crystal; system; functional; remark; result
the gas-phase dissociative ionization e⁻ + BF2(NH2) → BF(NH2)⁺ + F + 2 e⁻; -; CCSD(T)//ωB97X-D3(BJ); not checked against measurements; 0 K thermochemical threshold energy 14.51 eV
TiO2 in the rutile structure with Al on 2 of the Ti sites and 1 O site left vacant in 16 formula units; lowest arrangement found, (100) film at -2% biaxial strain, space group Cm, the ideal rutile cell's axes; DFT (PBEsol); "the same calculation in PBEsol on the r2SCAN+rVV10 structure missed its lab check; the rutile cell can't hold a distortion that may lower it"; "electronic dielectric constant along a 6.25; ε_∞ along b 6.01; cc component of the high-frequency dielectric tensor ε_∞ 7.62"
a-In-Ga-Zn-O (In:Ga:Zn = 1:3:2) containing an H_i defect; sample mean; DD-PBE0 + transition-state theory with r2SCAN prefactors; "a learned potential made the glass; the activation energy is too high, to judge by measurements"; activation energy of the defect's diffusivity at charge +1, 100 to 400 °C 1.33 eV
a single Cu adatom on one layer of pseudomorphic Ti on Ta(110); -; DFT (PBEsol); "not checked against measurements; the added element's arrangement is assumed"; E_d (hopping, easiest direction) 0.213 eV
CH3NH2(ads) → CH3(ads) + NH2(ads) on Mo(111); -; r2SCAN+rVV10//rev-vdW-DF2; not checked against measurements; reaction energy E_rxn, non-interacting separate adsorbates -1.18 eV
amorphous indium gallium oxide with an atomic In:Ga ratio of 1:1; "O atom (bonded to 1 In and 2 Ga; 3.12 Å from the defect) at interstitial H (charge -1; as H on metal; nearest metals Ga at 1.5 Å, In at 1.9 Å, In at 3.1 Å, Ga at 3.2 Å and Ga at 3.2 Å)"; r2SCAN meta-GGA; "not checked against measurements; a learned potential made the glass; usually not the lowest form at this charge; without the cell's charged background, about 0.2 eV higher per unit of positive charge; with the core hole its sign may differ"; "O 1s binding energy shift in the initial-state approximation, relative to the O mean in the pristine film 0.50 eV; initial-state ΔBE(O 1s) vs. the same atom without the defect 0.08 eV"
single W_Si defect 6.1 Å beneath the Si-terminated CoSi2(111) surface; -; rev-vdW-DF2; -; "height of the tungsten atom over the uppermost atoms of the pristine surface -6.06 Å; displacement Δr of W from its nominal lattice site 0.03 Å; closest tungsten–cobalt contact distance 2.33 Å; closest tungsten–silicon contact distance 2.69 Å; partial charge on W from Bader analysis 0.73 e; largest shift in a host atom's position 0.13 Å"
(0001) face of alpha-quartz SiO2 bearing 9.7 geminal silanols per square nanometer; etch step (*O)2SiF2 + NH3(g) → (*O)SiF2(NH2) + *OH (NH3 breaking the Si-O back bond), 1.44 nm² supercell; HSE06-D3(BJ)//r2SCAN+rVV10; -; "theoretical band gap of the thin slab before the reaction step, including surface states 7.41 eV; vacuum-aligned HOMO level of the starting slab -9.11 eV; slab conduction band minimum (CBM) including surface states, relative to vacuum, before reaction -1.70 eV; theoretical band gap of the thin slab at the transition state, including surface states 6.69 eV; theoretical E_g of the thin slab with adsorbed products, surface states included 7.47 eV"